Computed values

compound, symmetry, system, method, result
Mo5 N8 V3, P2/m, "neutral vanadium-on-molybdenum antisite defect (site 1 of 4), vs. pure elements, 32 atoms/cell", r2SCAN, defect formation enthalpy ΔH_f -1.7 eV
orthorhombic Cu2ZnSiSe4, -, "silver-on-silicon substitution, on 1 of 4 sublattice sites", r2SCAN, substitution energy 2.0 eV
MnFeCo4Ni4, Pmm2, -, MEAM (force field), mean atomic volume 11 Å^3/atom
Y2Sc5InN8, P4/mmm, "neutral N vacancy (next to 1 In, 4 Sc and 1 Y), 32-atom cell, from the pure elements", PET-OMat-S+D3(BJ) (machine-learned potential), defect formation enthalpy ΔH_f 3.0 eV